Calculations on Hf10PbSi (space group C2/m) with DFT-HSE06 yield a ΔE_f of -0.07 eV/atom.
With DFT-HSE06, we obtain for CdPbS2 (space group No. 160) (in the CdHgS2 lattice) a computed direct gap E_g,dir of 1.828 eV.
With DD-r2SCANH+SOC, we obtain for Ga4Te5S (space group No. 8) a computed band-gap energy of 1.66 eV.
With DFT-r2SCAN, we obtain for MnRhTe (space group No. 216) a computed band-gap energy of 0.00 eV.
Calculations on SrScGa2 (space group No. 38) with WC yield a ΔE_f of -0.45 eV/atom.
With PET-OMat-S (machine-learned potential), we obtain for CrSbF6 (space group No. 148) a mean atomic volume of 16.9 Å³/atom.
With DFT-r2SCAN, we obtain for Ba2LaTaO6 (space group R-3) a cell parameter a of 6.156 Å, a c-axis length of 14.80 Å, a crystal density of 7.079 g/cm3, an average distance from each atom to its closest neighbor of 2.184 Å, a minimum first-shell coordination distance d_min of O of 2.002 Å and a longest O bond length in the first coordination shell of 2.002 Å.
Calculations on K2ThSnSe3S (space group Pm) with PET-MAD-S 1.6+D3(BJ) (machine-learned potential) yield a ΔE_f of -1.57 eV/atom.
Calculations on Mg2ScPd2 (space group No. 12) (+0.8% uniaxial strain parallel to [001]) with DFT-HSE06 yield a computed band-gap energy of 0.00 eV.
Calculations on CaMg2Ag3 (space group No. 123) with DFT-HSE06 (remark: without LO-TO splitting) yield a highest-frequency Γ mode without LO–TO splitting of 207 cm⁻¹.
Calculations on Mg3BeC8 (space group Immm) with r2SCAN+rVV10 yield a maximum zone-centre vibrational frequency of the computational cell of 2126 cm⁻¹.
Calculations on NdNi4Ag (space group No. 216) with PBEsol+SOC yield a DOS near E_F (about ±0.2 eV) of 2.363 states/eV per atom, a largest on-site spin moment of 2.794 μ_B and a maximum absolute m_orb over all atomic sites of 2.904 μ_B.